Calculated properties

compound	symmetry	system	theory	remark	result
gallium zinc oxide (amorphous, 1 Ga per 5 Zn)	-	metal with a share of the trapped electrons at an O vacancy holding one H (charge -1; with two electrons trapped on metals)	r2SCAN meta-GGA	such values missed their lab check; a learned potential made the glass; some sites may ionize in a larger cell; most sites are probably less stable than at charge +1	average absolute value of e²qQ/h (C_Q) for ⁷¹Ga at 14 such sites occupied by gallium 23.1 MHz; smallest magnitude of the ⁷¹Ga quadrupole coupling constant C_Q over 14 sites where the metal is Ga 12.1 MHz; maximum magnitude of C_Q(⁷¹Ga) over 14 such Ga sites 36.0 MHz; SD (1σ) of absolute ⁷¹Ga C_Q values (14 Ga sites) 6.3 MHz
Ti at the Σ27 (115)[1-10] symmetric tilt grain boundary in fcc Cu	-	substituting for Cu, 1.0 solute atoms per nm²	LAK + Landauer transport	the same calculation in r2SCAN missed its lab check on pure metals' clean boundaries; may depend on the cell's size; may not be converged; the boundary changed form in its last relaxation	segregation-induced change in GB specific resistance 0.158 fΩ m²; RA 0.282 fΩ m²; mean electron reflection probability 24.1 %; ballistic Landauer conductance per unit area 0.8543 ×10¹⁵ S/m²
gas-phase dissociative electron attachment e⁻ + PtCl2(tmeda) → PtCl2⁻ + tmeda	-	tmeda: tetramethylethylenediamine	B2GP-PLYP-D3(BJ)//ωB97X-D3(BJ)	not checked against measurements	thermodynamic threshold (T = 0 K) 0.11 eV
4H-SiC	-	Cl_C–B_C center, 4H polytype, charge -1, C1 symmetry	RPBE at r2SCAN's lattice	-	interatomic distance d_B–Si from the defect B, averaged over 4 adjacent Si atoms 1.896 Å
gaseous IrFCl3	-	name: trichlorofluoroiridium	G0W0@ωB97X-D3(BJ)//ωB97X-D3(BJ)	not checked against measurements	binding energy of the occupied level numbered 7 from the HOMO, degenerate sets counted once 12.0 eV; binding energy of the occupied level numbered 8 from the HOMO, degenerate sets counted once 12.3 eV; binding energy of the occupied level numbered 9 from the HOMO, degenerate sets counted once 12.6 eV; binding energy of the occupied level numbered 10 from the HOMO, degenerate sets counted once 12.6 eV; binding energy of the occupied level numbered 11 from the HOMO, degenerate sets counted once 12.9 eV; binding energy of the occupied level numbered 12 from the HOMO, degenerate sets counted once 13.0 eV
fluorine interstitial (F_i) in amorphous In-Ga oxide with In:Ga = 1:1	-	mean over sites	HISS + transition-state theory with r2SCAN prefactors	a learned potential made the glass; not checked against measurements; a lower hop is often missed; one hop doesn't show how mobile it is	log10(rate/s⁻¹) of the lowest-barrier F hop to a new site, q = -1, T = 100 °C -1.5; log10(rate/s⁻¹) of the lowest-barrier F hop to a new site, q = -1, T = 250 °C 2.6; log10(rate/s⁻¹) of the lowest-barrier F hop to a new site, q = -1, T = 400 °C 4.9
monoclinic ZrO2	-	Ag_Zr center, charge 0, spin 1/2, about C1 symmetry, nucleus: Zr with 7 O at 2.06 to 2.25 Å, 4.76 Å from the atom with the most spin	PBEsol on HSE06 geometries	a lower, rearranged state exists; the isotropic part is numerically unsure by about 3 MHz; the isotropic part lacks core polarization	⁹¹Zr isotropic hyperfine coupling constant -4.42 MHz
exchange reaction TaH2F3(g) + AlH3(g) → TaH3F2(g) + AlH2F(g)	-	-	PW6B95-D3(BJ)//ωB97X-D3(BJ)	not checked against measurements	enthalpy of reaction at 298 K -17.7 kJ mol⁻¹
isolated Ta adatom at the A-type step (square microfacet) of Pd(111)	-	-	transition-state theory on PBEsol	the same calculation in r2SCAN+rVV10 missed its lab check on barriers; the adatom is metastable, as it's lower once it enters or rearranges the surface; the prefactor is assumed, and may be tenfold off	on-terrace surface-diffusion hopping rate per path at 25 °C 2.9e+10 s⁻¹; on-terrace surface-diffusion hopping rate per path at 100 °C 7.4e+10 s⁻¹
zinc-blende ZnS(110), with one H2S for each top Zn, a third of them split into SH and H	-	recoil ejection of H2S from the surface, kick along the outward normal to the group H2S as a whole, which has 1 S-Zn bond to the surface and whose S lies 0.76 Å below the highest atom, 1.22 nm² cell at 0 K, one trajectory after a recoil of 0.8605 eV	r2SCAN molecular dynamics	-	attractive force drawing H2S back to the surface after 24.99 fs 0.55 eV/Å; attractive force drawing H2S back to the surface after 53.59 fs 0.43 eV/Å; attractive force drawing H2S back to the surface after 90.99 fs 0.25 eV/Å; attractive force drawing H2S back to the surface after 137.19 fs 0.13 eV/Å; attractive force drawing H2S back to the surface after 194.39 fs 0.03 eV/Å
HfZrO4	Pc	C on O's site next to C on O's site, polar orthorhombic phase, Hf and Zr in alternate (001) planes, charge +1, spin 1/2, on the O site with 2 Hf and 2 Zr at a mean 2.19 Å and the O site with 2 Hf and 2 Zr at a mean 2.19 Å, about C1 symmetry, nucleus: C with 1 C at 1.30 Å, 2 Zr at 2.27 to 2.32 Å and 2 Hf at 2.52 to 2.89 Å, part of the defect, 1.3 Å from the atom with the most spin	HSE06 hybrid DFT	this charge is never the stable one	¹³C hyperfine tensor eigenvalue with the smallest absolute value -29.9 MHz; principal ¹³C hyperfine coupling constant of intermediate magnitude 32.4 MHz; largest-magnitude principal component of the carbon-13 HFC tensor -32.8 MHz; core polarisation term of the ¹³C isotropic HFCC -21.6 MHz
fluorinated anatase TiO2(001) with 4.7 terminal F per nm², after adsorption of 6.2 HF per nm²	-	1.28 nm² cell	RPBE//r2SCAN+rVV10	a rebuilt layer, which a real surface needn't reach	vacuum level shift relative to the unmodified surface, referenced to the electrostatic potential deep in the slab -0.40 eV
isolated Ni adatom at the A-type step (square microfacet) of Ir(111)	-	-	transition-state theory on RPBE with r2SCAN+rVV10's prefactor	the same calculation in r2SCAN+rVV10 missed its lab check on barriers; functionals disagree on its spin	on-terrace surface-diffusion hopping rate per path at 25 °C 2.1e+09 s⁻¹; on-terrace surface-diffusion hopping rate per path at 100 °C 8.9e+09 s⁻¹; on-terrace surface-diffusion hopping rate per path at 250 °C 4.7e+10 s⁻¹; on-terrace surface-diffusion hopping rate per path at 400 °C 1.2e+11 s⁻¹
amorphous InGaZnO_x (In/Ga/Zn molar ratio 2/3/1)	-	O atom (bonded to 1 In and 2 Ga; 3.58 Å from the defect) at an O vacancy holding one H (charge -1; as H on metal; the missing O was bonded to 1 In and 2 Ga; nearest metals In at 1.8 Å, Ga at 1.8 Å, Ga at 2.4 Å, Zn at 2.8 Å and In at 2.9 Å)	r2SCAN meta-GGA	such values missed their lab check; a learned potential made the glass; metals trap two of the electrons, and in HSE06 such forms are almost never as stable as charge +1	C_Q(¹⁷O) 4.58 MHz; EFG asymmetry parameter η 0.19
S-decorated O vacancy near the interface of amorphous ZrO2 on amorphous Al2O3	-	0.1 Å into the amorphous Al2O3 from interface 1	HSE06 hybrid DFT	one site in one model; the passivant doesn't stay bonded at the defect	total spin moment in charge state +6 0.00 Bohr magnetons; S–O bond length, the shortest bond of the S atom, in charge state +6 1.511 Å; IAO-based partial atomic charge on S at total charge +6 1.73 e
CH2CHCH2 on Al/Co-terminated CoAl(110) with 6.6 preadsorbed AlCl per nm²	-	0.91 nm² cell	rev-vdW-DF2	this method missed its lab check on clean surfaces; an adsorbed state may be short-lived	energy of formation from CH4(g) and H2(g) 3.40 eV; ΔE_ads relative to the clean surface (positive = weaker adsorption) 1.44 eV
bond cleavage in Ta(CH3O)4(NH2)* yielding Ta(CH3O)4(NH)* + H* on ε-TaN(10-11) terminated by N atoms	-	-	rev-vdW-DF2	this method puts whole depositions too far uphill; a bond is so stretched that an adsorbate may be little more than its pieces	energy change of the surface reaction, each species adsorbed on its own -1.03 eV
MgO	Fm-3m	Na on Mg's site next to Ti on Mg's site, charge -1, spin 1, about C2v symmetry, nucleus: O with 5 Mg at 2.07 to 2.13 Å and 1 Ti at 2.17 Å, 2.17 Å from the atom with the most spin, mean of 2 alike	DD-PBE0 on HSE06 geometries	the sign means little, as η is near 1	¹⁷O C_Q -0.38 MHz
HF2⁻-induced splitting of the Si–Si linkage in SiF3-SiH3 (a molecular model of silicon) in water with NH4⁺ present	-	3 further explicit waters, etchant at 1 mol/L, its parts already together, associative path	PBE0-D3(BJ)/SMD//B3LYP-D4	this method missed its lab check; the change with temperature is unreliable	per-bond log10 TST rate (rate in s⁻¹) for 1 M preassociated etchant at T = 80 °C 2.5
V_O–2H complex near the interface of a-HfO2 on a-SiO2	-	1.2 Å into the amorphous HfO2 from interface 1	r2SCAN meta-GGA	one site in one model; a nearby site is lower; a lower state of another sort isn't counted; a lower structure may be missing; not checked against measurements	binding energy (positive if bound) relative to 2 separate atoms of interstitial H 3.8 Å into the amorphous HfO2, Fermi level at mid-gap of amorphous HfO2 -0.57 eV
gaseous SnF3Cl	-	name: chlorotrifluorotin	G0W0@ωB97X-D3(BJ)//ωB97X-D3(BJ)	not checked against measurements	binding energy of the occupied level numbered 8 from the HOMO, degenerate sets counted once 36.7 eV
vacancy-compensated Ca-doped Pca2₁ ZrO2, Ca on 6.25% of cation sites and vacancies on 3.12% of O sites	-	clamped to the polar phase's (111) plane at 0% biaxial strain, in its own lowest orientation, one quasi-random Zr30Ca2O62 cell	r2SCAN meta-GGA	not checked against measurements; the best-oriented polar phase is strongly distorted	shortest pseudocubic lattice parameter 5.106 Å; intermediate axis length of the pseudocubic unit cell 5.159 Å; longest pseudocubic axis 5.235 Å
wurtzite AlN	P63mc	S on N's site next to S on N's site, charge 0, atom: Al with 2 N at 1.86 to 1.87 Å, 2 S at 2.22 to 2.42 Å and 2 Al at 2.45 to 2.63 Å, 2.2 Å from the defect	r2SCAN meta-GGA	-	QTAIM atomic charge of Al in the ground state 1.21 e; Δq_Bader(Al) relative to the pristine bulk -1.19 e
OsAl	Pm-3m, cubic	free-standing 2.33 nm thick (110) film, 11 atomic layers, 300 K, current along [1-10]	PBEsol + non-self-consistent spin-orbit coupling on rescaled r2SCAN geometries	not checked against measurements	ballistic conductance normalised to width 25.4 G₀/nm; ballistic conductance per unit cross-sectional area 0.845 ×10¹⁵ S/m²; ratio of ballistic conductance per cross-sectional area to that of the bulk 0.676; bulk-normalized conductivity (CRTA, same τ as bulk) 0.519
zirconium-doped c-SrTiO3 (Pm-3m) (Zr on 12.5% of Ti sites, 2.1×10²¹ Zr atoms per cm³)	-	periodic array of neutral dopants, at the undoped r2SCAN lattice, no spin-orbit coupling	r2SCAN meta-GGA	not checked against measurements; forms that distort the whole host were lower	ratio of free-carrier concentration in the host bands to dopant concentration 0.00
ZB GaAs	-	Ta_Ga center, charge +1, spin 1/2, about D2d symmetry, nucleus: As with 4 Ga at 2.44 to 2.46 Å, 6.2 Å from the atom with the most spin, mean of 8 alike	HSE06 hybrid DFT	-	⁷⁵As NQCC 9.04 MHz; EFG asymmetry parameter η 0.16; spin density integrated over the atom's Voronoi cell 0.002 electrons
rutile GeO2	P42/mnm, tetragonal	Ti_i center	r2SCAN with HSE06 band edges	a lower state may be missing; a further charge may be stable	highest stable defect charge state 4 e; lowest value of q among the stable charge states 0.00 e
hexagonal GaN	-	P_N–Ca_Ga center, net spin 0 μB at charge +3 and 1 μB at charge +2, in a metastable form at charge +2	HISS	it has rearranged away from the named sites; one charge is never the lowest (negative U); the same atoms are lower as another defect	configuration-coordinate difference ΔQ between the q = +3 and q = +2 equilibrium geometries 9.18 amu^½ Å; largest single-atom relaxation between charge states +3 and +2 0.81 Å
PbZrO3	Pbam	Zn on Pb's site, on the 4g site with 4 O neighbours at a mean 2.50 Å	r2SCAN with HSE06 band edges	may be too deep	zero-phonon line for hole capture in charge state -2 3.06 eV; Franck–Condon shift for hole capture at charge -2 1.63 eV; average vibrational quantum for hole capture by a center of charge -2 28 meV; Huang–Rhys factor (lower bound) for hole capture in the -2 charge state 57.5; ΔE_b (classical, nonradiative hole capture, q = -2) 0.31 eV; photoluminescence linewidth at room temperature for recombination of a valence-band hole with the defect in charge state -2 0.72 eV
O on C's site near the interface of nitrided SiO2 on the polar faces of 4H-SiC	-	3.3 Å into the 4H-SiC from interface 1, the Si face, (0001), of 4H-SiC against nitrided SiO2	HSE06 hybrid DFT	one site in one model; shallow levels aren't counted	lowest-formation-energy charge state with the Fermi level at the valence band edge of 4H-SiC 2 e; lowest-formation-energy charge state at the 4H-SiC conduction band minimum 0.00 e
Si-Si scission of SiH2(NH2)-SiH3 by OH⁻, aqueous phase, Si-rich SiN_x cluster model	-	3 further explicit waters, etchant at 1 mol/L, associative path	LC-ωPBE-D3(BJ)/SMD//B3LYP-D4	this method missed its lab check	activation free energy at 25 °C (largest rise from the reactants or any earlier minimum) 46.3 kJ mol⁻¹; log10 of the per-bond transition state theory rate in s⁻¹ at 25 °C in 1 M etchant 4.7
(101)-oriented alpha-cristobalite SiO2 with 4.9 Q3 Si-OH surface sites per nm²	-	band of the Si-O stretch of O bonded to Ga and Si (mixed with the Ga-O stretch of O bonded to Ga and Si; one mode per cell) at the reacting site before the step Ga-O-H* + HfCl4 → Ga-O-HfCl3* + HCl (earlier: GaMe3 binds at O-H and loses Me as CH4, then H2O replaces the grafted group's Me with OH, releasing CH4 (twice)), 1.6 nm² cell	rev-vdW-DF2	such values missed their lab check in r2SCAN+rVV10	harmonic frequency 1029 cm⁻¹